We ran MACE-MPA-0 (machine-learned potential) on rhombohedral Ti2Nb2Ge3 [R-3m, rhombohedral] (remark: doubtful: it relaxed to a cell whose proportions differ from the given one's by over 8%) and found that its elastic modulus C44 is 83.39 GPa, its Poisson's ratio (Hill) is 0.381, its longitudinal wave velocity of the polycrystalline aggregate is 4.798 km/s, its transverse sound velocity vt of the polycrystalline aggregate is 2.107 km/s and its Debye characteristic temperature from elastic data is 271.0 K. When rhombohedral NiLi6 [R-3m, rhombohedral] is calculated with PET-OMat-S (machine-learned potential), the elastic modulus C44 is 5.01 GPa, the Poisson's ratio (Hill) is 0.379, the longitudinal wave velocity of the polycrystalline aggregate is 4.434 km/s, the transverse sound velocity vt of the polycrystalline aggregate is 1.956 km/s and the Debye characteristic temperature from elastic data is 262.1 K. We ran MACE-MPA-0 (machine-learned potential) on tetragonal Ti2TaOs [P4/mmm, tetragonal] and found that its elastic modulus C44 is 82.87 GPa, its Poisson's ratio (Hill) is 0.331, its longitudinal wave velocity of the polycrystalline aggregate is 4.838 km/s, its transverse sound velocity vt of the polycrystalline aggregate is 2.430 km/s and its Debye characteristic temperature from elastic data is 321.6 K. We ran SevenNet-l3i5 (machine-learned potential) on tetragonal Nb5W4Co [P4/mmm, tetragonal] (remark: not the ground state) and found that its elastic modulus C44 is 49.49 GPa, its Poisson's ratio (Hill) is 0.404, its longitudinal wave velocity of the polycrystalline aggregate is 4.831 km/s, its transverse sound velocity vt of the polycrystalline aggregate is 1.942 km/s and its Debye characteristic temperature from elastic data is 256.1 K. We ran PET-OMAD-S (machine-learned potential) on Cd2Hg2ZnSe5 [I-4m2] and found that its elastic modulus C44 is 23.77 GPa, its Poisson's ratio (Hill) is 0.361, its longitudinal wave velocity of the polycrystalline aggregate is 3.352 km/s, its transverse sound velocity vt of the polycrystalline aggregate is 1.565 km/s and its Debye characteristic temperature from elastic data is 174.5 K. We ran MACE-MPA-0 (machine-learned potential) on tetragonal Hf2FeCo [P4/mmm, tetragonal] and found that its elastic modulus C44 is 64.99 GPa, its Poisson's ratio (Hill) is 0.289, its longitudinal wave velocity of the polycrystalline aggregate is 4.305 km/s, its transverse sound velocity vt of the polycrystalline aggregate is 2.345 km/s and its Debye characteristic temperature from elastic data is 312.8 K. When hexagonal CaAl2As2 [P6_3/mmc, hexagonal] (at the lattice parameters of CaTl2As2) is calculated with PBEsol, the elastic modulus C44 is 23.94 GPa, the Poisson's ratio (Hill) is 0.093, the longitudinal wave velocity of the polycrystalline aggregate is 4.517 km/s, the transverse sound velocity vt of the polycrystalline aggregate is 3.026 km/s and the Debye characteristic temperature from elastic data is 324.9 K. When tetragonal CrGa [P4/nmm, tetragonal] is calculated with MACE-MPA-0 (machine-learned potential), the elastic modulus C44 is 65.21 GPa, the Poisson's ratio (Hill) is 0.280, the longitudinal wave velocity of the polycrystalline aggregate is 4.681 km/s, the transverse sound velocity vt of the polycrystalline aggregate is 2.588 km/s and the Debye characteristic temperature from elastic data is 357.9 K. When NbTaGe [I4/mmm] is calculated with PET-OMat-S (machine-learned potential), the elastic modulus C44 is 27.08 GPa and the Poisson's ratio (Hill) is 0.407. We ran PET-OMAD-S (machine-learned potential) on YHfPt2 [P4/mmm] and found that its elastic modulus C44 is 32.74 GPa, its Poisson's ratio (Hill) is 0.363, its longitudinal wave velocity of the polycrystalline aggregate is 3.648 km/s, its transverse sound velocity vt of the polycrystalline aggregate is 1.691 km/s and its Debye characteristic temperature from elastic data is 211.1 K. When rhombohedral NiCr2TiO6 [R3, rhombohedral] is calculated with PET-OMat-S (machine-learned potential), the elastic modulus C44 is 101.4 GPa, the Poisson's ratio (Hill) is 0.284, the longitudinal wave velocity of the polycrystalline aggregate is 7.988 km/s, the transverse sound velocity vt of the polycrystalline aggregate is 4.388 km/s and the Debye characteristic temperature from elastic data is 669.3 K. When Lu2Ge2O7 [P43212] is calculated with MACE-MPA-0 (machine-learned potential), the elastic modulus C44 is 50.86 GPa, the Poisson's ratio (Hill) is 0.307, the longitudinal wave velocity of the polycrystalline aggregate is 5.653 km/s, the transverse sound velocity vt of the polycrystalline aggregate is 2.986 km/s and the Debye characteristic temperature from elastic data is 425.7 K. When tetragonal IrNi [I4_1/amd, tetragonal] is calculated with SevenNet-0 (machine-learned potential), the elastic modulus C44 is 91.62 GPa, the Poisson's ratio (Hill) is 0.412, the longitudinal wave velocity of the polycrystalline aggregate is 4.612 km/s, the transverse sound velocity vt of the polycrystalline aggregate is 1.782 km/s and the Debye characteristic temperature from elastic data is 257.9 K. When tetragonal Sc8Ru2ZnCd [I4/mmm, tetragonal] is calculated with PET-OMat-S (machine-learned potential), the elastic modulus C44 is 40.67 GPa, the Poisson's ratio (Hill) is 0.302, the longitudinal wave velocity of the polycrystalline aggregate is 4.783 km/s, the transverse sound velocity vt of the polycrystalline aggregate is 2.548 km/s and the Debye characteristic temperature from elastic data is 307.4 K. We ran SevenNet-l3i5 (machine-learned potential) on tetragonal TiMo2Al2 [P4/mbm, tetragonal] (remark: doubtful: it relaxed to a cell whose proportions differ from the given one's by over 8%) and found that its elastic modulus C44 is 114.0 GPa, its Poisson's ratio (Hill) is 0.290, its longitudinal wave velocity of the polycrystalline aggregate is 6.684 km/s, its transverse sound velocity vt of the polycrystalline aggregate is 3.632 km/s and its Debye characteristic temperature from elastic data is 484.7 K. We ran PBEsol on Rh2Ga2Sn [P-3m1] and found that its elastic modulus C44 is 21.62 GPa, its Poisson's ratio (Hill) is 0.371, its longitudinal wave velocity of the polycrystalline aggregate is 4.533 km/s, its transverse sound velocity vt of the polycrystalline aggregate is 2.052 km/s and its Debye characteristic temperature from elastic data is 268.9 K.